Computed values

Calculations on a 5-atom Pd cluster on bare Ti-terminated TiN(111) (lowest-energy geometry found, no chemical reaction with the support) with r2SCAN+rVV10 (remark: this method missed its lab check; a larger cell may hold a lower, longer shape; the slab's magnetism may be an artefact; this method wrongly makes the bulk metal magnetic) yield a per-atom energy with the bulk metal as zero of -0.76 eV.
With GGA-PBEsol, we obtain for Ir 3-mer on Si(111) with a complete CH3 termination of one CH3 on every top Si atom (lowest-energy geometry found, no chemical reaction with the support) (remark: the same calculation in r2SCAN+rVV10 missed its lab check; rests on an intact structure that is metastable against reacting with the surface) a per-atom energy with the bulk metal as zero of 4.45 eV and an Eb/n relative to isolated gas-phase atoms (positive = bound) of 3.92 eV.
With GGA-PBEsol, we obtain for Al_3 on clean monoclinic HfO2(-111) (lowest-energy geometry found, no chemical reaction with the support) (remark: the same calculation in r2SCAN+rVV10 missed its lab check) a per-atom energy with the bulk metal as zero of 1.07 eV and an Eb/n relative to isolated gas-phase atoms (positive = bound) of 2.74 eV.
With GGA-PBEsol, we obtain for a 3-atom Ni cluster on a free monolayer of MoS2, with one top S in 16 missing (lowest form found, unreacted with the surface) (remark: the same calculation in r2SCAN+rVV10 missed its lab check) a per-atom energy with the bulk metal as zero of 0.80 eV and an Eb/n relative to isolated gas-phase atoms (positive = bound) of 4.66 eV.